Computed values

According to ωB97M-V/SMD//B3LYP-D4, the aqueous cleavage of the Si-O bond of Si(NH2)3-OSiH3 (a cluster model of silicon oxynitride) by HF2⁻ with NH4⁺ (3 further explicit waters, etchant at 1 mol/L, its parts already together, associative path) (remark: this method missed its lab check) has a Gibbs energy of the third intermediate relative to the separated reactants (adduct, 25 °C) of -38.9 kJ/mol, a Gibbs energy of the fourth transition state relative to the separated reactants (Si-O breaks and H transfer, 25 °C) of 12.0 kJ/mol and a Gibbs energy of the product complex relative to the separated reactants (25 °C) of -31.0 kJ/mol.
According to LC-ωPBE-D3(BJ)/SMD//B3LYP-D4, the wet-etch step in which aqueous H₂O₂ breaks the Si-O bond of the SiO₂ cluster model SiF₃-OSiH₃ while keeping its own O-O bond (extra explicit waters: 3, etchant: 1 M, mechanism: associative) (remark: this method missed its lab check) has a Gibbs energy of the third intermediate relative to the separated reactants (adduct, 25 °C) of 45.6 kJ/mol, a Gibbs energy of the fourth transition state relative to the separated reactants (Si-O breaks, 25 °C) of 60.9 kJ/mol and a Gibbs energy of the product complex relative to the separated reactants (25 °C) of 42.4 kJ/mol.
At the LC-ωPBE-D3(BJ)/SMD//B3LYP-D4 level, H₃PO₄-assisted aqueous Si–N bond hydrolysis at SiF₂-NH in the cyclic silicon nitride cluster model SiF₂NH(SiH₂NH)₃ (extra explicit waters: 3, etchant: 1 M, mechanism: associative) (remark: this method missed its lab check) shows a Gibbs energy of the third intermediate relative to the separated reactants (adduct, 25 °C) of -2.1 kJ/mol, a Gibbs energy of the fourth transition state relative to the separated reactants (H transfer, 25 °C) of 15.9 kJ/mol, a Gibbs energy of the fourth intermediate relative to the separated reactants (adduct, 25 °C) of -25.5 kJ/mol, a Gibbs energy of the fifth intermediate relative to the separated reactants (adduct, 25 °C) of -47.5 kJ/mol, a Gibbs energy of the sixth intermediate relative to the separated reactants (adduct, 25 °C) of 3.3 kJ/mol and a Gibbs energy of the seventh transition state relative to the separated reactants (Si-O breaks, 25 °C) of 31.5 kJ/mol.